First-principles data

Crystal, Symmetry, Functional, Result
Ba₂AgSi, Amm2, r2SCAN, distance between the nearest silver and silicon atoms 2.55 angstrom; distance between the nearest barium and silver atoms 3.33 angstrom; distance between the nearest barium and silicon atoms 3.37 angstrom
La₂Cu₃Sn₆, Cmcm, r2SCAN, computed bandgap energy 0.00 eV
C₁₀H₁₆B₂N₂O₂, C2/c, r2SCAN+rVV10 shifted to the HSE06 gap, n(589 nm) at 44° from the a axis 1.54; principal index of refraction at λ = 589 nm with vibration direction 42° from c 1.80; refractive index n_b at 589 nm 1.88
Na₄ZnU₃N₈, R3̄m, r2SCAN, average Bader charge of Na 0.85 e; average Bader charge of Zn 1.14 e; average Bader charge of U 2.48 e; average Bader charge of N -1.50 e
C₁₂H₁₆B₂CaO₆, P1̄, r2SCAN+rVV10 shifted to the HSE06 gap, refractive index at 589 nm in a direction 13° from the b axis 1.65; n(589 nm) at 7° from the a axis 1.75; principal index of refraction at λ = 589 nm with vibration direction 22° from c 1.85
Ag₃In₂Ga₂, C2/m, r2SCAN, magnitude of C_Q(Ga) 23.9 MHz; max. NQR freq. (Ga) 12.2 MHz
Y₄GeAsTe₂, P2/m, r2SCAN+rVV10, C46 19.3 GPa
ScCo2Sb, Fm-3m, r2SCAN, electronic DOS at the Fermi energy 0.16 per eV per atom
Na₃ScSb₂Te₆, C2/m, r2SCAN+rVV10, EFG V_zz (Sc) 0.28 ×10²¹ V/m²; asymmetry parameter of the electric field gradient at Sc 0.62; magnitude of C_Q(Sc) 1.48 MHz; max. NQR freq. (Sc) 0.304 MHz; EFG V_zz (Sb) 0.22 ×10²¹ V/m²; asymmetry parameter of the electric field gradient at Sb 0.06
KAgNpBr₆, P3̄1c, r2SCAN+U, distance between the nearest neptunium and bromine atoms 2.78 angstrom; distance between the nearest silver and bromine atoms 2.89 angstrom; distance between the nearest potassium and bromine atoms 3.28 angstrom
MgPd₂Zn₂, P4/mbm, r2SCAN, E_f -0.52 eV per atom
FeRh₄AgGa₂, P4/mmm, r2SCAN, net magnetization 0.50 T; degree of spin polarisation at the Fermi energy -31 %
Sc₂IrAgGa₄, Amm2, r2SCAN, real relative permittivity (n² − k²) at 633 nm 1.4; absorptive part ε_2 of the complex permittivity for 633 nm light 21
TiWMoMn, F-43m, r2SCAN, logarithmic volume derivative of the magnetic moment 5.82; bulk modulus 199 GPa
La₂Cu₂Ag, Cmmm, r2SCAN, per-atom electron population of the occupied La(5d) states 2.4; mean energy of the filled lanthanum 5d states measured from the Fermi level -2.00 eV; per-atom electron population of the occupied La(4f) states 0.2; mean energy of the filled lanthanum 4f states measured from the Fermi level -1.77 eV; per-atom electron population of the occupied Cu(3d) states 9.7; mean energy of the filled copper 3d states measured from the Fermi level -3.33 eV
La7Ge3, P63mc, r2SCAN, bulk modulus B 42 GPa
BaCu₂F₈, I4̄, r2SCAN, mean Bader basin volume V_Bader of Ba 22.9 Å^3; mean Bader basin volume V_Bader of Cu 10.0 Å^3; mean Bader basin volume V_Bader of F 14.3 Å^3
Ni₂Te₃, R3̄m, r2SCAN+rVV10, per-atom electron population of the occupied Ni(3d) states 8.8; mean energy of the filled nickel 3d states measured from the Fermi level -2.40 eV; per-atom electron population of the occupied Te(5s) states 1.9; mean energy of the filled tellurium 5s states measured from the Fermi level -11.91 eV; per-atom electron population of the occupied Te(5p) states 4.2; mean energy of the filled tellurium 5p states measured from the Fermi level -3.77 eV
C10H15AuClOP, P-1, r2SCAN+rVV10, energy separation ΔE to the next valence band 0.22 eV
pyrochlore Ce₂Hf₂O₇, -, r2SCAN+U, total magnetic moment per atom 0.18 μ_B/atom
Ra₂AmS₆, P4₂/nmc, r2SCAN+rVV10, average Bader charge of Ra 1.54 e; average Bader charge of Am 1.80 e; average Bader charge of S -0.81 e
Mg2Ir2Si, Immm, r2SCAN, iridium 5d density of states at the Fermi energy per eV per iridium atom 0.42; silicon 3p density of states at the Fermi energy per eV per silicon atom 0.26
V₄GaSnN₂, P6̄m2, r2SCAN, vanadium 3d density of states at the Fermi energy per eV per vanadium atom 0.86; gallium 4s density of states at the Fermi energy per eV per gallium atom 0.012; gallium 4p density of states at the Fermi energy per eV per gallium atom 0.14; tin 5s density of states at the Fermi energy per eV per tin atom 0.018; tin 5p density of states at the Fermi energy per eV per tin atom 0.15; nitrogen 2p density of states at the Fermi energy per eV per nitrogen atom 0.11
Cs₂Te₃, Cmc2₁, r2SCAN+rVV10, d_NN(Te–Te) 2.80 angstrom; distance between the nearest cesium and tellurium atoms 3.80 angstrom